DFT results

Crystal  Space group  System  Method  Result
Cd4LaY  F-43m  -  r2SCAN meta-GGA  volume per atom 25 Å3/atom
cubic Sc<sub>3</sub>MgO  Pm-3m  -  HSE06 hybrid DFT  Poisson's ratio (Hill) 0.193; longitudinal wave velocity of the polycrystalline aggregate 7.544 km s⁻¹; transverse elastic wave velocity in the polycrystal 4.656 km s⁻¹; θ<sub>D</sub>^el 584.2 K
cubic NiPtGe  F-43m  -  PBEsol+SOC  DOS within ~0.2 eV of E<sub>F</sub> 0.578 states/eV per atom
SO2Cl2  Fdd2  at 4 GPa  r²SCAN+D3(BJ)  unit-cell parameter a 9.354 Å; length of lattice vector b 13.32 Å; ρ 2.584 g/cm^3; mean nearest-neighbor separation 1.649 Å; d<sub>min</sub>(Cl–first shell) 1.990 Å; longest Cl–neighbour distance in the first coordination sphere 1.990 Å